Computed values

| compound | case | method | remark | ionization energy [eV] |
|---|---|---|---|---|
| WSTe | sheet, two monolayers in the same orientation, sulfur above tellurium | DFT-HSE06 | doubtful | 3.47 |
| MoSeTe | sheet, two monolayers in the same orientation, tellurium above molybdenum | PBE+SOC | doubtful | 5.35 |
| BiSbSe3 | sheet, parallel-stacked bilayer with Se directly above non-interfacial Se | PBEsol+D3 | doubtful | 5.49 |
| ordered GaTe0.5Se0.5 | sheet | PBE+D3(BJ) | doubtful | 5.44 |
| ordered GaSe0.5S0.5 | sheet, bilayer, one layer rotated by 180°, S at the hollow site | HSE06@PBE | doubtful | 5.87 |
| gallium monosulfide | sheet | PBE+D3 | - | 6.10 |
| bismuth(III) telluride | sheet, bilayer, 180° twist, Te above subsurface Te | DFT (LDA) | doubtful | 5.14 |
| molybdenum(IV) telluride | sheet, bilayer, one layer rotated by 180°, Te directly above Te | rev-vdW-DF2 | - | 5.10 |
| InSbSe2Te | sheet, two monolayers in the same orientation, tellurium above selenium | DFT-HSE06 | doubtful | 5.95 |
| tungsten disulphide | sheet, two monolayers in the same orientation, sulfur above tungsten | r2SCAN+rVV10+SOC | doubtful | 5.47 |
| zirconium(IV) sulfide | sheet | DFT-r2SCAN | - | 6.71 |
| PbI2 | sheet, two layers, parallel, I over Pb | PBE+D3(BJ) | - | 6.25 |